Calculated properties

optB88-vdW//rev-vdW-DF2 run on SiH2I2 adsorbed on Si-terminated TaSi2(10-12) precovered with 6.5 I per nm², 1.53 nm² cell (remark: the same calculation in rev-vdW-DF2 missed its lab check on clean surfaces; the surface itself rearranges; an adsorbed state may be short-lived; it may split as it lands; the search may have missed a lower arrangement of the layer; it binds differently on the clean surface) finished: adsorption energy difference from the bare surface (positive if weaker) = 0.56 eV
optB88-vdW//rev-vdW-DF2 run on CH3 adsorbed on the (0001) surface of ruthenium precovered with 1.3 dmpd per nm², 1.59 nm² cell, dmpd: 2,4-dimethylpentadienyl (remark: the same calculation in rev-vdW-DF2 missed its lab check on clean surfaces; the clean surface's cell may differ in width) finished: adsorption energy difference from the bare surface (positive if weaker) = 0.15 eV
r2SCAN+rVV10//rev-vdW-DF2 run on HCO adsorbed on Mo(321) in the presence of 1.2 preadsorbed ethylbenzene molecules per nm², 1.67 nm² cell, PhEt: ethylbenzene (remark: the same calculation in rev-vdW-DF2 missed its lab check on clean surfaces; the clean surface's cell may differ in width) finished: adsorption energy difference from the bare surface (positive if weaker) = 0.03 eV
rev-vdW-DF2 run on SiH3Cl adsorbed on Si-terminated C54-TiSi2(111) precovered with 4.4 CH3CH(CH3)O per nm², 1.36 nm² cell (remark: this method missed its lab check on clean surfaces; the surface itself rearranges; the layer rearranges into a lower form than its reference; an adsorbed state may be short-lived; a pose with a barely broken bond is lower; the search may have missed a lower arrangement of the layer) finished: adsorption energy difference from the bare surface (positive if weaker) = 0.06 eV
r2SCAN+rVV10//rev-vdW-DF2 run on N2O adsorbed on the Rh(111) surface precovered with 9.9 × 10^14 O atoms/cm², 1.01 nm² cell (remark: the same calculation in rev-vdW-DF2 missed its lab check on clean surfaces; the search may have missed a lower arrangement of the layer; the slab's lower magnetic state isn't used; it binds differently on the clean surface) finished: adsorption energy difference from the bare surface (positive if weaker) = 0.49 eV
rev-vdW-DF2 run on SiH/Si-terminated Mo3Si(110) with an O precoverage of 5.9 nm⁻², 1.35 nm² cell (remark: this method missed its lab check on clean surfaces; an adsorbed state may be short-lived) finished: adsorption energy difference from the bare surface (positive if weaker) = 0.16 eV
optB88-vdW//rev-vdW-DF2 run on atomic H adsorbed on Al-terminated RuAl(100) precovered with 3.1 (Cp) per nm², 1.61 nm² cell (remark: the same calculation in rev-vdW-DF2 missed its lab check on clean surfaces; the clean surface's cell may differ in width) finished: adsorption energy difference from the bare surface (positive if weaker) = -0.08 eV
RPBE//rev-vdW-DF2 run on Ir(C2H4)2(acac) adsorbed on Ir(211) precovered with 1.6 acac per nm², 1.82 nm² cell, acac: acetylacetonate (remark: the same calculation in rev-vdW-DF2 missed its lab check on clean surfaces; it may split as it lands; the layer has a lower arrangement that the search missed; the search may have missed a lower arrangement of the layer) finished: adsorption energy difference from the bare surface (positive if weaker) = 0.72 eV
optB88-vdW//rev-vdW-DF2 run on SiH2I2 adsorbed on Si-terminated MnP-type RhSi(011) (axes b < a < c) precovered with 15.2 F per nm², 1.58 nm² cell (remark: the same calculation in rev-vdW-DF2 missed its lab check on clean surfaces; the surface itself rearranges; the layer rearranges into a lower form than its reference; an adsorbed state may be short-lived; it may split as it lands; the layer has a lower arrangement that the search missed; may include a further rebuilding of the surface; the layer is metastable; it binds differently on the clean surface) finished: adsorption energy difference from the bare surface (positive if weaker) = 0.25 eV
rev-vdW-DF2 run on Al(CH3CH(CH2)CH3)3 adsorbed on Al-terminated θ-CuAl2(001) precovered with 2.7 (Cp) per nm², 1.83 nm² cell (remark: this method missed its lab check on clean surfaces; an adsorbed state may be short-lived; it binds differently on the clean surface) finished: adsorption energy difference from the bare surface (positive if weaker) = 0.10 eV
rev-vdW-DF2 run on SiH4 adsorbed on Si-terminated NbSi2(10-12) precovered with 16.3 F per nm², 1.53 nm² cell (remark: this method missed its lab check on clean surfaces; the surface itself rearranges; it may split as it lands; an adsorbed state may be short-lived; the layer has a lower arrangement that the search missed; may include a further rebuilding of the surface; it binds differently on the clean surface) finished: adsorption energy difference from the bare surface (positive if weaker) = 0.64 eV
rev-vdW-DF2 run on SiHCl3 on Cp-covered NiSi(111) (mixed Ni/Si termination, initially 1.9 Cp ligands per nm²), 1.54 nm² cell (remark: this method missed its lab check on clean surfaces; the clean surface's cell may differ in width) finished: adsorption energy difference from the bare surface (positive if weaker) = -0.09 eV
rev-vdW-DF2 run on Co(CH2CHCH2)(CO)3 adsorbed on (100)-oriented, Co/Si-terminated CoSi after prior adsorption of 5.1 CH3 per nm², 1.56 nm² cell (remark: this method missed its lab check on clean surfaces; an adsorbed state may be short-lived) finished: adsorption energy difference from the bare surface (positive if weaker) = 0.79 eV
rev-vdW-DF2 run on SiH3N(CH3)2 on Cl-precovered (5.7 nm⁻²) Ni-terminated δ-Ni2Si(100), b<a<c, 1.05 nm² cell (remark: this method missed its lab check on clean surfaces; the layer rearranges into a higher form than its reference, and a lower one may exist; it may split as it lands; an adsorbed state may be short-lived) finished: adsorption energy difference from the bare surface (positive if weaker) = 0.54 eV
r2SCAN+rVV10//rev-vdW-DF2 run on AlH(CH3)2 on NiAl(110) (Al/Ni termination) precovered by N,N′-diisopropylacetamidinate at 1.2 per nm², 1.64 nm² cell, iPr-amd: N,N'-diisopropylacetamidinate (remark: the same calculation in rev-vdW-DF2 missed its lab check on clean surfaces; the clean surface's cell may differ in width) finished: adsorption energy difference from the bare surface (positive if weaker) = 0.11 eV